First-principles data

We ran DFT-HSE06 on the (100) surface of MgAgCu (P4/nmm) (7.6 Å film) and found that its mean density of states in a window of roughly ±0.2 eV centred on E_F is 0.284 states/eV per atom. When the (100) surface plane of tetragonal intermetallic BaAuNiSn2 (P4/nmm) (7.0 Å slab) is calculated with SCAN+rVV10, the mean density of states in a window of roughly ±0.2 eV centred on E_F is 0.595 states/eV per atom. When orthorhombic intermetallic Nb2Pt3 (Immm) is calculated with DFT-PBEsol, the mean density of states in a window of roughly ±0.2 eV centred on E_F is 0.581 states/eV per atom, the shear modulus (VRH average) is 116.4 GPa, the VRH-averaged elastic modulus E is 304.0 GPa, the Poisson's ratio ν_H in the Hill approximation is 0.305, the polycrystalline P-wave velocity is 5.055 km/s and the polycrystalline transverse sound velocity is 2.675 km/s. We ran DFT-r2SCAN on a (001) film of YPt4Ge (about 14 Å thick (on the ordered crystal's own axes), with La for the outermost Y) and found that its mean density of states in a window of roughly ±0.2 eV centred on E_F is 0.372 states/eV per atom. We ran DFT-HSE06 on the (010) surface plane of monoclinic intermetallic InGa4Al (C2/m) (9.6 Å slab) (remark: doubtful) and found that its mean density of states in a window of roughly ±0.2 eV centred on E_F is 0.268 states/eV per atom. When the (100) surface plane of tetragonal BaNiSnGe2 (barium nickel tin germanide) (I4mm) (9.1 Å slab) is calculated with DFT (LDA) (remark: doubtful), the mean density of states in a window of roughly ±0.2 eV centred on E_F is 0.448 states/eV per atom. We ran r2SCAN+D3(BJ)-ATM on the (101) surface plane of tetragonal intermetallic TiAu2 (I4/mmm) (6.3 Å slab) and found that its mean density of states in a window of roughly ±0.2 eV centred on E_F is 0.722 states/eV per atom, its DOS spin polarization near E_F is 27.41 % and its largest local magnetic moment (spin contribution) is 0.832 μB. When the (010) surface plane of orthorhombic Sc6Zn5Si (scandium zinc silicide) (Cmmm) (7.0 Å slab) is calculated with DFT-r2SCAN, the mean density of states in a window of roughly ±0.2 eV centred on E_F is 0.801 states/eV per atom. When the (110) surface plane of monoclinic Zr6C5 (zirconium carbide) (C2/m) (4.7 Å slab) is calculated with DFT-r2SCAN, the mean density of states in a window of roughly ±0.2 eV centred on E_F is 0.784 states/eV per atom. We ran DFT (LDA) on ZrTaSi (P4/nmm) (remark: doubtful) and found that its mean density of states in a window of roughly ±0.2 eV centred on E_F is 0.402 states/eV per atom. We ran DFT-r2SCAN on LaScPt2Zn (I-4m2) and found that its mean density of states in a window of roughly ±0.2 eV centred on E_F is 0.674 states/eV per atom. When the (001) surface plane of orthorhombic Ni2HfSi (nickel hafnium silicide) (Pmma) (18.1 Å slab) is calculated with DFT-PBEsol, the mean density of states in a window of roughly ±0.2 eV centred on E_F is 0.694 states/eV per atom. We ran DFT-PBEsol on the (110) surface plane of tetragonal Zr2Ti2VN5 (zirconium titanium vanadium nitride) (I4mm) (6.5 Å slab) and found that its mean density of states in a window of roughly ±0.2 eV centred on E_F is 0.450 states/eV per atom. We ran DFT-HSE06 on orthorhombic intermetallic SrCd2 (Imma) and found that its mean density of states in a window of roughly ±0.2 eV centred on E_F is 0.561 states/eV per atom. We ran r2SCAN+D3(BJ) on the (010) surface of GaAlAsSb (Cm) (8.0 Å film) and found that its mean density of states in a window of roughly ±0.2 eV centred on E_F is 0.447 states/eV per atom. When the (100) surface plane of tetragonal intermetallic LaAg3Al (I4mm) (6.4 Å slab) is calculated with DFT-r2SCAN (remark: doubtful), the mean density of states in a window of roughly ±0.2 eV centred on E_F is 0.704 states/eV per atom.